DFT results

With DFT-r2SCAN, we obtain for the (10-10) surface of Zr2N (P-3m1) (5.6 Å film) a surface energy of 2.4 J/m².
Calculations on a neutral Ti vacancy (14-fold site) in Ti2Al (P63/mmc) (36-atom cell) with r²SCAN+rVV10 yield a density of states within about 0.4 eV of the Fermi level of 0.929 states/eV per atom.
Calculations on RuPt2Au (R-3m) with DFT-PBEsol yield an elastic constant C13 of 181.2 GPa, an elastic constant C33 of 377.7 GPa, an elastic constant C44 of 54.20 GPa, a Poisson's ratio (Hill average) of 0.360, a longitudinal speed of sound in a polycrystal of 4.401 km/s and a transverse speed of sound in a polycrystal of 2.058 km/s.
Calculations on a L12 Pt3Sn(311) slab (Pm-3m) (3.6 Å thick) with vdW-DF2 yield a work function of 5.2 eV.
With DFT-PBEsol, we obtain for Ba2CoB2O6 (C2/m) (remark: not the ground state) a lowest optical phonon at the zone centre (negative if imaginary) of -317.9 cm⁻¹.
Calculations on a RhNi4Al5(110) slab (P4/mmm) (8.2 Å thick) with MACE-MPA-0 (machine-learned potential) yield a surface energy of 1.6 J/m².
With DFT-r2SCAN, we obtain for Sc4Ni2ZnGa (R-3m) a formation energy of -0.5 eV per atom.
With TM, we obtain for a neutral vacant gallium site (next to 2 P and 2 Sb) in Ga8P5Sb3 (R3) (vs. pure elements, 32 atoms/cell) (remark: doubtful: it includes the strain energy of another functional's geometry) a formation energy of 1.8 eV.
Calculations on a neutral Al vacancy in Sr3Ga3Al2 (P21/m) (32-atom cell) with DFT-r2SCAN yield a mean outward shift of the defect site's first shell of neighbours of 0.200 Å and a largest shift of a host atom of 0.382 Å.
Calculations on a sheet of YFBr2 (P63/mmc) (1 layer) with HSE06+D3 yield a mean distance to the nearest neighbour of 2.638 Å, a height between the outermost atoms of 3.849 Å and a lattice constant a of 3.960 Å.
With r²SCAN+D3(BJ)-ATM, we obtain for a ZrNbSn(001) slab (I4/mmm) (15.4 Å thick) a work function of 3.5 eV.
With SCAN+rVV10, we obtain for Co3Ni5 (P2/m) a theoretical band gap of 0.0 eV.
Calculations on a nickel dopant on a cobalt site in V6MnCo (P4/mmm) (1 in every 4 substituted) with DFT-PBEsol yield a density of states within about 0.4 eV of the Fermi level of 0.892 states/eV per atom.
With TASK, we obtain for a neutral Mg vacancy in MgIn2Se4 (Fd-3m) (28-atom cell) a theoretical widest gap near the Fermi level of 2.187 eV and a theoretical gap between filled and empty levels of 0.000 eV.
With DFT-r2SCAN, we obtain for a gallium dopant on a cobalt site in MnCo2Sn (Fm-3m) (25% Ga substitution) a density of states within about 0.4 eV of the Fermi level of 0.314 states/eV per atom, a spin polarisation near the Fermi level of -3.46 %, a net spin moment of the cell of 11.36 μB and a largest spin moment on one atom of 3.696 μB.
Calculations on a film with its surfaces parallel to the (110) planes of CoGaGe (ca. 10 Å thick, in the ordered crystal's own setting, outermost Co sites occupied by Mn) with DFT-PBEsol yield a mean distance to the nearest neighbour of 2.414 Å, a height between the outermost atoms of 8.399 Å and a distance from a replaced site to the nearest atom of the rest of the film of 2.468 Å.
With DFT-HSE06, we obtain for a neutral palladium-on-phosphorus antisite defect (4-fold site) in Ca2Pd7GaP3 (I-4m2) (vs. pure elements, 26 atoms/cell) (remark: doubtful: it includes the strain energy of another functional's geometry) a formation energy of 2.8 eV.
Calculations on a Sr2Ni4GeSi(10-10) slab (P-3m1) (7.0 Å thick) with DFT-PBEsol yield a work function of 3.3 eV.
Calculations on Ti2In (P63/mmc) with DFT-r2SCAN yield a density of states within about 0.4 eV of the Fermi level of 1.137 states/eV per atom.
Calculations on a SrMnIrP2(100) slab (I-4m2) (3.9 Å thick) with DFT-r2SCAN yield a net magnetic moment of 0.8 μB per atom.
Calculations on the (010) surface of ZrTi2WN2 (Amm2) (10.4 Å film) with DFT (LDA) (remark: doubtful: it includes the strain energy of another functional's geometry) yield a surface energy of 2.5 J/m².
Calculations on CaAgAsO4 (I-4) with DFT-HSE06 yield a theoretical band gap of 3.3 eV.
With DFT-r2SCAN, we obtain for a PdNi2B(001) slab (Cmcm) (13.3 Å thick) a surface energy of 2.2 J/m².
With DFT-HSE06, we obtain for an oxygen dopant on a nitrogen site (next to 3 Al and 3 Y) in Y3Sc2Al2N7 (C2/m) (1 in every 21 substituted) a theoretical widest gap near the Fermi level of 0.985 eV and a theoretical gap between filled and empty levels of 0.000 eV.
Calculations on Au substituting for Pd (9-fold site) in BaPd5Ga2 (Immm) (1 in 20) with r²SCAN+SOC yield a density of states within about 0.4 eV of the Fermi level of 0.331 states/eV per atom.
With DFT-HSE06, we obtain for the (11-20) surface of YInSe2 (R3m) (8.1 Å film) an electron affinity of 2.7 eV.
With r²SCANh, we obtain for Sc2GeO5 (C2/c) a theoretical band gap of 5.9 eV.
Calculations on a neutral vacant tellurium site (site 6 of 7) in Cd3Zn4Te7 (R3m) (vs. pure elements, 42 atoms/cell) with r²SCAN+SOC (remark: doubtful: it includes the strain energy of another functional's geometry) yield a formation energy of 2.6 eV.
With r²SCAN+D3(BJ), we obtain for WVS4 (Cm) a density of states within about 0.2 eV of the Fermi level of 0.430 states/eV per atom.
Calculations on MgCd3Zn2S6 (P31m) with DFT-PBEsol yield a hole mass (harmonic mean over directions) of 0.446 m_e, a shear modulus (Hill average) of 21.09 GPa, a Young's modulus (Hill average) of 57.06 GPa, an elastic constant C11 of 91.78 GPa and an elastic constant C12 of 52.11 GPa.
With DFT-HSE06, we obtain for Br substituting for S (site 1 of 2) in Pb5S2SeTe2 (Imm2) (10% Br) (remark: doubtful: the cells may differ in a second way, such as a distortion that only some of them made, so their differences needn't come from the stated change) a theoretical widest gap near the Fermi level of 0.859 eV.
With DFT-PBEsol, we obtain for Li substituting for Cu in LaYPdCu (F-43m) (1 in 8) a substitution energy of 0.3 eV.